PET-OMat-S (machine-learned potential) run on (0 1 0) B4Co2Ta surface (space group Immm), t_film = 7.8 Å finished: surface energy = 3.09 J/m2
SevenNet-0 (machine-learned potential) run on (10-10) NiPdSn2 surface (space group P-3m1), t_film = 13.9 Å finished: surface energy = 0.71 J/m2
DFT (r2SCAN) run on Y2NiZnO6 (space group R-3), (11-20) surface, 8.1 Å film finished: surface energy = 1.34 J/m2
MACE-MPA-0 (machine-learned potential) run on (0 1 0) Ag2AsS4Tl surface (space group I222), t_film = 10.2 Å finished: surface energy = 0.11 J/m2
SCAN+rVV10 run on (1 0 0) Cd2SeTe surface (space group P4/nmm), t_film = 8.3 Å (remark: doubtful: it includes the strain energy of another functional's geometry) finished: surface energy = 0.23 J/m2
DFT (PBEsol) run on (11-20) AlGaZn2Zr2 surface (space group P-6m2), t_film = 6.4 Å finished: surface energy = 1.86 J/m2
HISS run on Au5Ag2Cu (space group I4/mmm), (100) surface, 8.0 Å film (remark: doubtful: it includes the strain energy of another functional's geometry) finished: surface energy = 1.06 J/m2
optPBE-vdW run on ScHfP2 (space group R-3m), (11-20) surface, 12.9 Å film (remark: doubtful: it includes the strain energy of another functional's geometry) finished: surface energy = 1.72 J/m2
DFT (PBEsol) run on (0 1 0) CuV5 surface (space group Cmmm), t_film = 6.0 Å finished: surface energy = 3.20 J/m2
DFT (PBEsol) run on Y3Pd2 (space group P4/mbm), (100) surface, 3.8 Å film finished: surface energy = 1.33 J/m2
WC run on (1 0 0) Ge2NiSr surface (space group Cmmm), t_film = 10.3 Å (remark: doubtful: it includes the strain energy of another functional's geometry) finished: surface energy = 1.06 J/m2
DFT (PBEsol) run on MgHg2S3 (space group Cmc21), (100) surface, 6.1 Å film finished: surface energy = 0.25 J/m2
hybrid DFT (HSE06) run on (1 0 0) AgAl2Cu2 surface (space group P4/mbm), t_film = 10.7 Å (remark: doubtful: it includes the strain energy of another functional's geometry) finished: surface energy = 1.03 J/m2
rev-vdW-DF2 run on (0 1 0) F6LuRb3 surface (space group C2/m), t_film = 9.9 Å (remark: doubtful: it includes the strain energy of another functional's geometry) finished: surface energy = 0.38 J/m2
DFT (r2SCAN) run on Nb2Mo2CN3 (space group P2/m), (110) surface, 7.6 Å film finished: surface energy = 2.44 J/m2
r²SCAN+D3(BJ)-ATM run on (11-20) KLuO2 surface (space group R-3m), t_film = 10.1 Å finished: surface energy = 1.42 J/m2
DFT (r2SCAN) run on (1 0 0) O3V2 surface (space group C2/m), t_film = 5.0 Å finished: surface energy = 1.08 J/m2
MACE-MPA-0 (machine-learned potential) run on (1 0 0) N3Sc2Y surface (space group P4/nmm), t_film = 9.8 Å finished: surface energy = 2.03 J/m2
MACE-MPA-0 (machine-learned potential) run on (1 1 0) AlCrFeHf surface (space group F-43m), t_film = 6.5 Å finished: surface energy = 1.86 J/m2
PET-OMat-S (machine-learned potential) run on (11-20) GaLaPd2 surface (space group R-3m), t_film = 6.6 Å finished: surface energy = 0.97 J/m2
hybrid DFT (HSE06) run on ZrGeO4 (space group I41/a), (101) surface, 13.3 Å film finished: surface energy = 1.56 J/m2
PBEsol+SOC run on (0001) Cd3Gd surface (space group P6_3/mmc), t_film = 4.9 Å finished: surface energy = 0.90 J/m2
WC run on (0 1 0) Ca3Cu2O5 surface (space group Immm), t_film = 3.8 Å (remark: doubtful: it includes the strain energy of another functional's geometry) finished: surface energy = 1.37 J/m2
optPBE-vdW run on (1 0 1) As4CaCu8 surface (space group I4/m), t_film = 7.1 Å (remark: doubtful: it includes the strain energy of another functional's geometry) finished: surface energy = 0.86 J/m2